First-principles data

| crystal | space group | system | theory | result |
|---|---|---|---|---|
| tetragonal TaMoO₄ | No. 109 | temperature: 300 | r²SCAN+U | share of the heat-carrying phonons' scattering that is by four-phonon collisions at 300 K by the Boltzmann equation in r2SCAN+U 4.6 %; free path beyond which half of the heat is carried at 300 K by the Boltzmann equation in r2SCAN+U 79.2 nm |
| Tl₂Ni₂(SO₄)₃ langbeinite | - | temperature: 300 | r²SCAN+U | share of the heat-carrying phonons' scattering that is by four-phonon collisions at 300 K by the Boltzmann equation in r2SCAN+U 23.3 %; free path beyond which half of the heat is carried at 300 K by the Boltzmann equation in r2SCAN+U 19.1 nm |
| tetragonal Ge₂VO₆ | No. 136 | temperature: 300 | r²SCAN+U | share of the heat-carrying phonons' scattering that is by four-phonon collisions at 300 K by the Boltzmann equation in r2SCAN+U 2.7 %; free path beyond which half of the heat is carried at 300 K by the Boltzmann equation in r2SCAN+U 68.7 nm; rise in the lattice thermal conductivity in r2SCAN+U at 300 K with one isotope of each element 3.7 % |
| orthorhombic Sr₆Mn₅O₁₆ | No. 64 | temperature: 300 | r²SCAN+U | share of the heat-carrying phonons' scattering that is by four-phonon collisions at 300 K by the Boltzmann equation in r2SCAN+U 11.8 %; free path beyond which half of the heat is carried at 300 K by the Boltzmann equation in r2SCAN+U 4.9 nm |